Calculated properties

La2MnPd3Sb4 in C222 by GGA-PBEsol (remark: not the ground state) -> a 6.446 Å, b-axis lattice constant 6.460 Å, lattice parameter c 10.72 Å
zirconium triselenide in P21/m, Ge substituting for Se (Ge_Se) (site 2 of 3), on 1 of 24 sublattice sites by r2SCAN+rVV10 -> a 5.319 Å, b-axis lattice constant 3.757 Å, lattice parameter c 9.632 Å, mean nearest-neighbor distance d_NN of the dopant site 2.438 Å, relative change in mean atomic volume -1.922 %